DFT results

| formula | case | method | result |
|---|---|---|---|
| water-solvated [Mn(H₂PO₄)₂(H₂O)₄] complex | octahedral, sextet, ligand bound by 2 phosphoryl O, protonated at phosphoryl O ×4; ligand, in any protonation state: phosphate | B3LYP-D4/C-PCM with no outer waters | O–H bond length of the H with the most positive partial charge 0.973 Å; ZPVE 460.0 kJ mol⁻¹; CN of Mn 6 |
| aqueous [Sr(NH2OH)(OH)(H2O)6]⁺ | dodecahedral, singlet, ligand bound by 1 amine N, protonated at O on N; ligand, in any protonation state: hydroxylamine | B3LYP-D4/C-PCM with no outer waters | O–H bond length of the H with the most positive partial charge 0.969 Å; ZPVE 501.2 kJ mol⁻¹; CN of Sr 8 |
| water-solvated [Ti(C₂O₄)₂(H₂O)₃] complex | pentagonal bipyramidal, singlet, ligand bound by 4 carboxyl O; ligand, in any protonation state: oxalate | B3LYP-D4/C-PCM with no outer waters | O–H bond length of the H with the most positive partial charge 0.973 Å; ZPVE 340.7 kJ mol⁻¹; CN of Ti 7 |